- Si (space group Fd-3m), interstitial Ga at the 90° Shockley partial, Burgers vector 1/6⟨112⟩, line along ⟨110⟩, glide plane (111), core structure: glide set, with the double-period reconstruction, one defect per 15.4 Å of line: r2SCAN (remark: this method missed its lab check) binding energy to the dislocation (positive if they attract, charge +1) 1.21 eV
- SiC (space group P63mc), interstitial N at the Si core of the basal 90° Shockley partial, 4H polytype, Burgers vector 1/3⟨1-100⟩, line along ⟨11-20⟩, glide plane (0001), core structure: glide set, with the single-period reconstruction, one defect per 12.3 Å of line: r2SCAN (remark: this method missed its lab check in Si) binding energy to the dislocation (positive if they attract, charge 0) 3.67 eV, binding energy to the dislocation (positive if they attract, charge +1) 4.12 eV, binding energy to the dislocation (positive if they attract, charge -1) 3.79 eV
- GaAs (space group F-43m), interstitial Cu at the Ga core of the Frank partial of vacancy type, Burgers vector 1/3⟨111⟩, line along ⟨110⟩, fault plane (111), lowest core structure found, one defect per 16.0 Å of line: r2SCAN (remark: this method missed its lab check in Si; includes the potential of a charged line, which depends on the cell) binding energy to the dislocation (positive if they attract, Fermi level 0.09 eV above the valence band) 0.72 eV, binding energy to the dislocation (positive if they attract, Fermi level 0.85 eV above the valence band) 1.18 eV
- indium monophosphide (space group F-43m, no. 216), Bi_P substitutional defect at a 30° Shockley partial with In core, Burgers vector 1/6⟨112⟩, line along ⟨110⟩, glide plane (111), core structure: glide set, with its core atoms paired along the line, one defect per 16.7 Å of line: HSE06 on r2SCAN geometries (remark: the same calculation in r2SCAN missed its lab check in Si) binding energy to the dislocation (positive if they attract, charge 0) 0.43 eV
- aluminium arsenide (space group F-43m, no. 216), Si_Al at the Al core of the 90° Shockley partial dislocation, Burgers vector 1/6⟨112⟩, line along ⟨110⟩, glide plane (111), core structure: glide set, with the double-period reconstruction, one defect per 16.1 Å of line: HSE06 on r2SCAN geometries (remark: the same calculation in r2SCAN missed its lab check in Si; includes the potential of a charged line, which depends on the cell) binding energy to the dislocation (positive if they attract, charge +1) 1.16 eV
- Ge (space group Fd-3m), As on Ge's site at the perfect screw dislocation, Burgers vector 1/2⟨110⟩, line along ⟨110⟩, core structure: glide set, reconstructed with a double period, one defect per 16.1 Å of line: HSE06 on r2SCAN geometries (remark: the same calculation in r2SCAN missed its lab check in Si; the clean core has a lower form, which was corrected for; an electronic state is unsure) binding energy to the dislocation (positive if they attract, Fermi level 48% of the way up the gap, charge 0 at the core and +1 in the bulk) 0.18 eV, binding energy to the dislocation (positive if they attract, charge +1) 0.14 eV
- gallium mononitride (space group P6₃mc, no. 186), Na interstitial at the (a+c)-type threading dislocation of mixed character, b = (1/3)⟨11-23⟩, u = [0001], gliding on (1-100), lowest-energy core of those found, linear defect density 1/(10.4 Å): r2SCAN (remark: this method missed its lab check in Si; the core shifts or is rebuilt, so it depends on the defects' spacing; may not be converged with the cell's size; the clean core glided as it trapped holes) binding energy to the dislocation (positive if they attract, Fermi level 0.5 eV above the valence band) 2.91 eV, binding energy to the dislocation (positive if they attract, Fermi level 1.99 eV above the valence band) 4.15 eV
- gallium monophosphide (space group F-43m, no. 216), Si_Ga at the Ga core of the perfect 60° dislocation, Burgers vector 1/2⟨110⟩, line along ⟨110⟩, glide plane (111), core structure: glide set, with a 5/7 ring and a single period, one defect per 15.4 Å of line: r2SCAN (remark: this method missed its lab check in Si; includes the potential of a charged line, which depends on the cell) binding energy to the dislocation (positive if they attract, Fermi level 0.22 eV above the valence band) 0.40 eV, binding energy to the dislocation (positive if they attract, Fermi level 1.11 eV above the valence band) 1.23 eV